Mo0.5Cr0.5P4 (C2/c, No. 15), randomly mixed alloy; DFT (r2SCAN); cell volume per atom: 15.8 Å³ per atom